[LAK on r2SCAN geometries] low-density amorphous InGaZnO4 (5.53 g/cm³), O atom (bonded to 2 In and 1 Ga; 3.05 Å from the defect) at interstitial H (charge -1; as H on metal; nearest metals In at 1.8 Å, In at 2.0 Å, In at 3.3 Å, Zn at 3.4 Å and Ga at 3.4 Å) (remark: such values missed their lab check; a learned potential made the glass; usually not the lowest form at this charge): C_Q (e²qQ/h) of ¹⁷O = 2.40 MHz